Calculated properties

hydrogenated amorphous silicon carbide (SiC:H) with 42% H (modelled as Si40C44H60), reaction Si-CH3 + HBr → Si-Br + CH4 of one molecule with one Si-CH3 bond, at one 1.89 Å bond picked for a low product, with the attacked Si bonded to 4 C, and the leaving C to 3 H and 1 Si at angles of 104°, 109° and 122° to the bond / r2SCAN+rVV10 (remark: the glass is a bond-switching model) / ZPVE contribution to the reactant-complex energy (w.r.t. the infinitely separated molecule and glass) 0.04 eV / change in zero-point energy on reaction, from the free gas and the empty glass to the reacted glass and the free by-product 0.07 eV
amorphous SiOC (9 at.% C, no H, modeled as Si42C10O64), reaction Si-O + H2S → Si-SH + H-O of one molecule with one Si-O bond, breaking one 1.67 Å bond picked so that both TS and product lie low in energy, where the target Si has 4 bonds to O and the outgoing O has 2 to Si meeting at 133° / r2SCAN+rVV10 (remark: the glass is a bond-switching model) / ZPVE contribution to the reactant-complex energy (w.r.t. the infinitely separated molecule and glass) 0.04 eV / ZPE correction to the barrier measured from the separated reactants (free gas and empty glass) 0.00 eV / zero-point energy correction to the reaction energy (relative to the free gas and the empty glass) 0.14 eV
a-La2O3, reaction La-O + NH3 → La-NH2 + H-O of one molecule with one La-O bond, one site picked for a low TS, d(La–O) = 2.55 Å, CN(attacked La) = 6 O, CN(leaving O) = 4 La, ∠La–O–La = 89°, 94°, 122° to the bond / r2SCAN+rVV10 (remark: a learned potential made the glass; other bonds change too) / ZPVE contribution to the reactant-complex energy (w.r.t. the infinitely separated molecule and glass) 0.10 eV
a-Y2Si2O7, reaction Si-O + NH3 → Si-NH2 + H-O of one molecule with one Si-O bond, one typical bond, r(Si–O) = 1.64 Å, CN(attacked Si) = 4 O, CN(leaving O) = 2 Si + 1 Y, θ at O = 101°, 121° relative to the bond / r2SCAN+rVV10 (remark: a learned potential made the glass; other bonds change too; includes a lasting rearrangement of the glass) / ZPVE contribution to the reactant-complex energy (w.r.t. the infinitely separated molecule and glass) 0.15 eV / zero-point energy correction to the reaction energy (relative to the free gas and the empty glass) 0.08 eV
amorphous WO3, reaction W-O + H2O → W-OH + H-O of one molecule with one W-O bond, at one 1.94 Å bond picked as typical, with the attacked W bonded to 6 O, and the leaving O to 2 W at an angle of 121° to the bond / r2SCAN+rVV10 (remark: a learned potential made the glass; other bonds change too; its cells are open ones, with large voids) / ZPVE contribution to the reactant-complex energy (w.r.t. the infinitely separated molecule and glass) 0.10 eV / zero-point energy correction to the reaction energy (relative to the free gas and the empty glass) 0.05 eV
a-SrTiO3, reaction Sr-O + NH3 → Sr-NH2 + H-O of one molecule with one Sr-O bond, one Sr–O bond (2.54 Å, chosen for a low saddle-point energy), Sr under attack 6-fold coordinated by O, leaving O shared by 1 Ti and 3 Sr at 98°, 109° and 133° to the bond / r2SCAN+rVV10 (remark: a learned potential made the glass; other bonds change too) / ZPVE contribution to the reactant-complex energy (w.r.t. the infinitely separated molecule and glass) 0.15 eV
a-As2Se3, reaction As-As + HF → As-F + H-As of one molecule with one As-As bond, d(As–As) = 2.46 Å for a single typical bond, attacked As: 2 Se, 1 As, leaving As: 2 Se, 1 As, at 88/105° to the bond / r2SCAN+rVV10 (remark: a learned potential made the glass) / ZPVE contribution to the reactant-complex energy (w.r.t. the infinitely separated molecule and glass) 0.04 eV / zero-point energy correction to the reaction energy (relative to the free gas and the empty glass) 0.00 eV
amorphous HfSiO4, reaction Si-O + CH3OH → Si-OCH3 + H-O of one molecule with one Si-O bond, at one 1.6 Å bond picked for a low transition state, with the attacked Si bonded to 4 O, and the leaving O to 1 Si and 1 Hf at an angle of 151° to the bond / r2SCAN+rVV10 (remark: a learned potential made the glass; other bonds change too) / ZPVE contribution to the reactant-complex energy (w.r.t. the infinitely separated molecule and glass) 0.10 eV
amorphous Si36F8O68 representing fluorosilicate glass (SiOF) with 7 at.% F, reaction Si-O + H2S → Si-SH + H-O of one molecule with one Si-O bond, for a single 1.62 Å bond selected for its low transition-state energy, attacked Si coordinated by 1 F and 3 O, leaving O by 2 Si, Si–O–Si angle 122° / r2SCAN+rVV10 (remark: the glass is a bond-switching model) / ZPVE contribution to the reactant-complex energy (w.r.t. the infinitely separated molecule and glass) 0.07 eV / ZPE correction to the barrier measured from the separated reactants (free gas and empty glass) -0.01 eV / zero-point energy correction to the reaction energy (relative to the free gas and the empty glass) 0.14 eV
amorphous ZnSnO3, reaction Zn-O + H2O → Zn-OH + H-O of one molecule with one Zn-O bond, at one 2.06 Å bond picked as typical, with the attacked Zn bonded to 5 O, and the leaving O to 2 Sn and 2 Zn at angles of 104°, 109° and 110° to the bond / r2SCAN+rVV10 (remark: a learned potential made the glass; other bonds change too; the energy may include a settling of the glass) / ZPVE contribution to the reactant-complex energy (w.r.t. the infinitely separated molecule and glass) 0.08 eV / zero-point energy correction to the reaction energy (relative to the free gas and the empty glass) 0.13 eV
a-SiCN:H (21 at.% H, Si46N32C26H28), reaction Si-H + HBr → Si-Br + H2 of one molecule with one Si-H bond, at one 1.49 Å bond picked for a low transition state, with the attacked Si bonded to H at 1.49, N at 1.81, C at 1.94 and C at 2.13 Å, and the leaving H to 1 Si / r2SCAN+rVV10 (remark: the glass is a bond-switching model; this glass's gap and easiest reactions may be those of defects) / ZPVE contribution to the reactant-complex energy (w.r.t. the infinitely separated molecule and glass) 0.05 eV / change in zero-point energy on reaction, from the free gas and the empty glass to the reacted glass and the free by-product -0.10 eV
H-containing amorphous SiBCN (8 at.% H, simulated as Si28B24N54C8H10), reaction Si-N + CH3OH → Si-OCH3 + H-N of one molecule with one Si-N bond, one bond chosen as representative, 1.79 Å long, coordination 4 N at the attacked Si and 3 Si at the leaving N, angles to the bond at that N 114° and 132° / r2SCAN+rVV10 (remark: the glass is a bond-switching model; this glass's gap and easiest reactions may be those of defects) / ZPVE contribution to the reactant-complex energy (w.r.t. the infinitely separated molecule and glass) 0.07 eV
amorphous SiOₓ with x = 1.75 (modelled as Si40O70), reaction Si-O + HBr → Si-Br + H-O of one molecule with one Si-O bond, at one 1.63 Å bond picked as typical, with the attacked Si bonded to 3 O and 1 Si, and the leaving O to 2 Si at an angle of 147° to the bond / r2SCAN+rVV10 (remark: the glass is a bond-switching model) / ZPVE contribution to the reactant-complex energy (w.r.t. the infinitely separated molecule and glass) 0.07 eV
a-MgSiO3, reaction Mg-O + NH3 → Mg-NH2 + H-O of one molecule with one Mg-O bond, one scissile bond of 1.91 Å picked for a low-energy TS, attacked Mg centre bearing 5 O, departing O bearing 1 Si and 2 Mg at 88° and 170° to the scissile bond / r2SCAN+rVV10 (remark: a learned potential made the glass; other bonds change too) / ZPVE contribution to the reactant-complex energy (w.r.t. the infinitely separated molecule and glass) 0.14 eV